BH3* + F* → BH2* + HF* on Mo(321) (10.8 F/nm² precoverage), surface cell area 1.11 nm²
functional: rev-vdW-DF2
remark: this method missed its lab check on clean surfaces' barriers; it binds differently on the clean surface
energy of the transition state less that on the clean surface, both relative to the gas: 1.92 eV

step HCHO* → HCO* + H* on DMPD-precovered Ru(0001) (1.3 DMPD/nm²), 1.59 nm² cell, dmpd: 2,4-dimethylpentadienyl
functional: rev-vdW-DF2
remark: this method missed its lab check on clean surfaces' barriers; the clean surface's cell may differ in width
energy of the transition state less that on the clean surface, both relative to the gas: 0.09 eV

reaction Ti(C6H6)2* → Ti(cyclo[CCHCHCHCHCH])(C6H6)* + H* on Si-terminated C54-TiSi2(111) precovered with 8.8 Cl per nm², surface cell area 1.82 nm²
functional: RPBE//rev-vdW-DF2
remark: the layer has a lower arrangement that the search missed; the barrier may be far too high, as the path may not begin at the reactant's lowest pose; the surface itself rearranges; the layer rearranges into a higher form than its reference, and a lower one may exist; may include a further rebuilding of the surface; only an estimate, as no saddle converged; it binds differently on the clean surface
energy of the transition state less that on the clean surface, both relative to the gas: 0.72 eV

reaction Ni(EtCp)2* → Ni(cyclo[C(CHCH3)CHCHCHCH])(EtCp)* + H* on Al/Ni-terminated NiAl(110) precovered with 21.9 Ni per nm², surface cell area 1.64 nm²
functional: optB88-vdW//rev-vdW-DF2
remark: the same calculation in rev-vdW-DF2 missed its lab check on clean surfaces' barriers; the program warned about an electronic state; it binds differently on the clean surface
energy of the transition state less that on the clean surface, both relative to the gas: -1.52 eV

bond-breaking step RhH(CO)4* → Rh(CO)4* + hydrogen adatom on rhodium (111) with a preadsorbed CO density of 7.9 nm⁻², surface cell area 1.01 nm²
functional: optB88-vdW//rev-vdW-DF2
remark: the same calculation in rev-vdW-DF2 missed its lab check on clean surfaces' barriers; the clean surface was searched harder than the layer; only an estimate, as no saddle converged; the clean surface's value is doubtful
energy of the transition state less that on the clean surface, both relative to the gas: 1.06 eV

NbBr5* → NbBr4* + Br* on Cl-precovered, Si-terminated NbSi2(10-12) (7.8 Cl/nm²), surface cell area 1.53 nm²
functional: r2SCAN+rVV10//rev-vdW-DF2
remark: the same calculation in rev-vdW-DF2 missed its lab check on clean surfaces' barriers; the layer has a lower arrangement that the search missed; the surface itself rearranges; the layer rearranges into a higher form than its reference, and a lower one may exist; it binds differently on the clean surface
energy of the transition state less that on the clean surface, both relative to the gas: 2.65 eV

reaction Mo(N(CH3)2)4* → Mo(CH3NCH2)(N(CH3)2)3* + H* on Si-terminated tetragonal MoSi2(112) precovered with 4.8 I per nm², surface cell area 1.65 nm²
functional: r2SCAN+rVV10//rev-vdW-DF2
remark: the same calculation in rev-vdW-DF2 missed its lab check on clean surfaces' barriers; the layer rearranges into a higher form than its reference, and a lower one may exist; it binds differently on the clean surface
energy of the transition state less that on the clean surface, both relative to the gas: 1.72 eV

reaction Ta(N(CH3)2)2* → Ta(N(CH3)2)* + N(CH3)2* on Al-terminated Al3Ta(110) precovered with 17.2 Al per nm², surface cell area 1.4 nm²
functional: RPBE//rev-vdW-DF2
remark: a lower path, on which other bonds change too, may exist; the clean surface was searched harder than the layer
energy of the transition state less that on the clean surface, both relative to the gas: 0.06 eV

reaction Co(iPr-amd)2* → Co(CH3CH(CH3)NC(CH3)NC(CH3)CH3)(iPr-amd)* + H* on Co/Si-terminated CoSi(100) precovered with 0.6 iPr-amd per nm², 1.56 nm² cell, iPr-amd: N,N'-diisopropylacetamidinate
functional: r2SCAN+rVV10//rev-vdW-DF2
remark: the same calculation in rev-vdW-DF2 missed its lab check on clean surfaces' barriers; the energy of spin polarization is rev-vdW-DF2's; DFT didn't follow the whole path; the slab's lower magnetic state isn't used; may be off by tenths of an eV, from the treatment of spin; may be bound too weakly, as this method favours another spin
energy of the transition state less that on the clean surface, both relative to the gas: 2.25 eV

reaction H2* + Cl* → HCl* + H* on Si-terminated PtSi(011) (axes b < a < c) precovered with 6.3 Cl per nm², surface cell area 1.58 nm²
functional: RPBE//rev-vdW-DF2
energy of the transition state less that on the clean surface, both relative to the gas: 1.58 eV

bond-breaking step HCHO* → HCO* + hydrogen adatom on iridium (111) with a preadsorbed CO density of 7.8 nm⁻², surface cell area 1.03 nm²
functional: rev-vdW-DF2
remark: this method missed its lab check on clean surfaces' barriers; the layer rearranges into a higher form than its reference, and a lower one may exist; the saddle is mainly another motion than the bond's breaking; the clean surface's value is doubtful
energy of the transition state less that on the clean surface, both relative to the gas: 0.37 eV

reaction Co(tmeda)Cl2* → Co(tmeda)Cl* + Cl* on Si-terminated CoSi2(111) precovered with 2.7 N(CH3)2 per nm², 1.49 nm² cell, tmeda: tetramethylethylenediamine
functional: rev-vdW-DF2
remark: this method missed its lab check on clean surfaces' barriers; the clean surface was searched harder than the layer; only an estimate, as no saddle converged; it binds differently on the clean surface
energy of the transition state less that on the clean surface, both relative to the gas: 0.63 eV

reaction Al(N(CH3)2)3* → Al(N(CH3)2)2* + N(CH3)2* on Al-terminated θ-CuAl2(001) precovered with 8.2 Cl per nm², surface cell area 1.83 nm²
functional: rev-vdW-DF2
remark: this method missed its lab check on clean surfaces' barriers; the surface itself rearranges; the layer rearranges into a higher form than its reference, and a lower one may exist; getting through the layer probably has a higher barrier; only an estimate, as no saddle converged; it binds differently on the clean surface
energy of the transition state less that on the clean surface, both relative to the gas: 2.31 eV

reaction Ti(N(CH3)2)2Cl2* → Ti(N(CH3)2)Cl2* + N(CH3)2* on Al-terminated Al3Ti(110) precovered with 7.1 CH3 per nm², surface cell area 1.4 nm²
functional: r2SCAN+rVV10//rev-vdW-DF2
remark: the same calculation in rev-vdW-DF2 missed its lab check on clean surfaces' barriers; the layer has a lower arrangement that the search missed; the layer rearranges into a higher form than its reference, and a lower one may exist; the search may have missed a lower arrangement of the layer; the layer is metastable; only an estimate, as no saddle converged; it binds differently on the clean surface
energy of the transition state less that on the clean surface, both relative to the gas: 4.04 eV

reaction NiCp(NO)* → Ni(NO)* + (Cp)* on Si-terminated NiSi2(111) precovered with 15.6 Si per nm², surface cell area 1.15 nm²
functional: rev-vdW-DF2
remark: this method missed its lab check on clean surfaces' barriers; the surface itself rearranges; the clean surface was searched harder than the layer; only an estimate, as no saddle converged
energy of the transition state less that on the clean surface, both relative to the gas: 0.98 eV

AlH(CH3)2* → Al(CH3)2* + H* on Ir-precovered Al/Ir-terminated IrAl(110) (15.6 Ir/nm²), surface cell area 1.02 nm²
functional: optB88-vdW//rev-vdW-DF2
remark: the same calculation in rev-vdW-DF2 missed its lab check on clean surfaces' barriers; the clean surface was searched harder than the layer; the clean surface's value is doubtful
energy of the transition state less that on the clean surface, both relative to the gas: -0.41 eV

reaction Sc(Me-amd)Cp2* → Sc(CH3NC(CH3)NCH2)Cp2* + H* on Al/Sc-terminated Al3Sc(111) precovered with 2.0 Me-amd per nm², 2.03 nm² cell, Me-amd: N,N'-dimethylacetamidinate
functional: RPBE//rev-vdW-DF2
remark: it binds differently on the clean surface
energy of the transition state less that on the clean surface, both relative to the gas: 0.44 eV

reaction Ni(CH2CHCH2)(Cp)* → Ni(CH2CHCH)(Cp)* + H* on Ni/Si-terminated NiSi(111) precovered with 1.9 (Cp) per nm², surface cell area 1.54 nm²
functional: optB88-vdW//rev-vdW-DF2
remark: the same calculation in rev-vdW-DF2 missed its lab check on clean surfaces' barriers; the clean surface was searched harder than the layer; the clean surface's cell may differ in width
energy of the transition state less that on the clean surface, both relative to the gas: -0.65 eV

reaction SiH3N(CH3)2* → SiH2N(CH3)2* + H* on Ru/Si-terminated CsCl-type RuSi(110) precovered with 12.3 F per nm², surface cell area 0.97 nm²
functional: optB88-vdW//rev-vdW-DF2
remark: the same calculation in rev-vdW-DF2 missed its lab check on clean surfaces' barriers; the layer has a lower arrangement that the search missed; the surface itself rearranges; counts from the reactant's rearranged layer; may include a further rebuilding of the surface
energy of the transition state less that on the clean surface, both relative to the gas: 0.92 eV

reaction SiHCl3* → SiHCl2* + Cl* on Ni-terminated δ-Ni2Si(100) (b < a < c) with 22.9 Ni per nm² preadsorbed, surface cell area 1.05 nm²
functional: optB88-vdW//rev-vdW-DF2
remark: the same calculation in rev-vdW-DF2 missed its lab check on clean surfaces' barriers; the saddle is mainly another motion than the bond's breaking; it binds differently on the clean surface
energy of the transition state less that on the clean surface, both relative to the gas: 0.41 eV

SiHCl3* → SiHCl2* + Cl* on Br-precovered, Si-terminated TaSi2(10-12) (7.9 Br/nm²), surface cell area 1.53 nm²
functional: rev-vdW-DF2
remark: this method missed its lab check on clean surfaces' barriers; the layer has a lower arrangement that the search missed; the surface itself rearranges; the layer rearranges into a higher form than its reference, and a lower one may exist; may include a further rebuilding of the surface; only an estimate, as no saddle converged; it binds differently on the clean surface
energy of the transition state less that on the clean surface, both relative to the gas: 2.07 eV